Calculated properties

Within PBEsol + Landauer transport, the asymmetric 78.6° tilt grain boundary about [110], (0 0 1)/(-7 7 2) in CsCl-type RuAl (remark: the same calculation in r2SCAN missed its lab check on pure metals' clean boundaries; a form of nearly equal energy has another resistance; may not be converged) is found to have a specific resistance of 1.44 fΩ m², a mean electron reflection probability (incident from the (0 0 1) grain) of 64.3 %, a mean electron reflection probability (incident from the (-7 7 2) grain) of 66.8 % and a Landauer conductance per area of 0.4563 ×10¹⁵ S/m². Within r2SCAN+rVV10, the reaction Al* + 3 F* + Hhfac(g) → Al vacancy + AlF2(hfac)(g) + HF(g) at a top Al atom (originally bonded to 5 F) on (11-20) facet of α-AlF3 (1.39 nm² cell) (remark: this method missed its lab check on which materials etch) is found to have an overall reaction energy per atom removed of 3.33 eV. Within LDA, TiO2 in the rutile structure ((111) film clamped to the lattice of SnO2, space group Cc, the ideal rutile cell's axes a ≤ b) (remark: the same calculation in PBEsol on the r2SCAN+rVV10 structure missed its lab check) is found to have an optical permittivity along a of 6.45, an optical permittivity along b of 6.45 and an optical permittivity along c of 8.18. Within HSE06 on r2SCAN geometries, an O atom (bonded to 2 In and 1 Ga; 3.12 Å from the defect) at an O vacancy (charge +2; the missing O was bonded to 1 In, 1 Ga and 1 Zn; nearest metals Ga at 2.0 Å, Zn at 2.1 Å, In at 2.3 Å, Ga at 2.6 Å and Ga at 3.3 Å) in amorphous InGaZnO4 of low density (5.53 g/cm³) (remark: such values missed their lab check; a learned potential made the glass; includes a lasting rearrangement of the glass) is found to have a quadrupole coupling C_Q of ¹⁷O of 5.65 MHz. Within rev-vdW-DF2 on r2SCAN+rVV10 geometries, one Ne atom in a-BN (sp²) (at one cell's bottleneck, in a ring of 6 B and 6 N atoms, centred 1.88 Å from the nearest atom of the undisturbed glass, closest contact Ne to B 2.17 Å) (remark: not checked against measurements; the glass is a bond-switching model; counted from a lower form of the glass) is found to have a barrier to diffusion (highest point of the easiest path through the glass, relative to the lowest site) of 3.20 eV. Within PBEsol ΔSCF on r2SCAN+rVV10 geometries, a surface Rh atom (bonded to H and 9 Rh; level with the adsorbate-free surface's top heavy atom; one of 2 alike) beside reacted CH2 (split into CH (on Rh) and H (on Rh)) on clean (111) surface of rhodium (coverage 1.01 per nm²) (remark: other products may be lower) is found to have a core-level Rh 3d5/2 binding energy (from the Fermi level, calibrated to one measured line) of 306.74 eV and a core-level Rh 3d5/2 binding-energy shift (relative to the substrate's own line) of -0.48 eV. Within r²SCAN, osmium on the molybdenum sublattice at the γus configuration for (110) slip by 1/2[1-11] in Mo (space group Im-3m, no. 229) (remark: not checked against measurements) is found to have a segregation energy (on the site nearest the fault plane, negative if bound) of -0.439 eV and a change in the fault energy per 1% of sites (estimated for a dilute random solution) of -28.9 mJ/m². Within rev-vdW-DF2, CH3I adsorbed on N-terminated ε-TaN(10-11) is found to have a shortest bond from adsorbate I to surface Ta of 2.80 Å, a C-H bond length within the adsorbate of 1.09 Å and a C-I bond length within the adsorbate of 2.28 Å. Within ωB97M-V//PBE0-D3(BJ), the gas-phase reaction Zr(tBu)4 → Zr(tBu)3 + tBu (remark: not checked against measurements) is found to have a bond dissociation enthalpy at 298 K of 261.1 kJ/mol, a Gibbs energy of reaction at 298 K and 1 bar of 192 kJ/mol, a Gibbs energy of reaction at 500 K and 1 bar of 145 kJ/mol and a Gibbs energy of reaction at 700 K and 1 bar of 100 kJ/mol. Within r2SCAN on r2SCAN+rVV10 geometries, a free-standing (100) film of 6 cation layers cut from θ (C2/m) Al2O3 (indexed on a 11.8 × 2.9 × 5.6 Å cell, 2×1 cell, with 2 × (O replaced by 2 F) on each face per 33 Å² cell) (remark: not checked against measurements) is found to have a surface energy (mean of both faces, relative to the crystal and free HF and H2O at 0 K) of -0.01 J/m2, an energy relative to the bulk α (corundum, R-3c) phase and free HF and H2O at 0 K of 53.1 meV per cation, an energy of the crystal that it was cut from relative to the bulk α (corundum, R-3c) phase of 54.6 meV per cation, an energy change from the bare film (per O replaced by 2 F, taking up HF and giving off H2O, negative if favorable) of -0.819 eV and a magnitude of the difference between its faces' vacuum levels of 0.00 eV. The reaction [C2H3O2]* + Hf(NMe2)4 → NMe2* + [C2H3O2]Hf(NMe2)3* (Hf(NMe2)4 = tetrakis(dimethylamido)hafnium) at a full inhibitor layer of acetic acid (bound by AcOH + OH* → C2H3O2* + H2O; 5.6 per nm²) on Cu2O(100) with 5.6 bridging OH/nm² (model of native copper oxide) (1.43 nm² cell, gas at 10 Pa) was studied in transition-state theory on HSE06-D3(BJ)//r2SCAN+rVV10 (remark: not checked against measurements; an unconfirmed saddle; in the adsorbed product the ligand only bridges to the surface; the product can fall back, so it assumes a further step that takes 1 s; with estimated vibrations), where its log10 of the net rate per site in s⁻¹, ignoring competing reactions (150 °C) equals -22.5, its log10 of the net rate per site in s⁻¹, ignoring competing reactions (250 °C) equals -22.0 and its log10 of the net rate per site in s⁻¹, ignoring competing reactions (350 °C) equals -21.6. Within ωB97M-V/SMD//B3LYP-D4, the aqueous cleavage of the Si-Si bond of SiH(OSiH3)(SiH3)-SiH3 (a cluster model of silicon's native oxide) by F⁻ (3 further explicit waters, etchant at 1 mol/L, associative path) (remark: this method missed its lab check) is found to have an electronic energy of the reactant complex relative to the separated reactants of -42.4 kJ/mol, an electronic energy of the first intermediate relative to the separated reactants (adduct) of -43.6 kJ/mol, an electronic energy of the second intermediate relative to the separated reactants (with the bond broken and a new group on the center) of -8.6 kJ/mol, an electronic energy of the third intermediate relative to the separated reactants (with the bond broken and a new group on the center) of -9.4 kJ/mol, an electronic energy of the fourth transition state relative to the separated reactants (H transfer) of 4.2 kJ/mol and an electronic energy of the product complex relative to the separated reactants of -144.6 kJ/mol.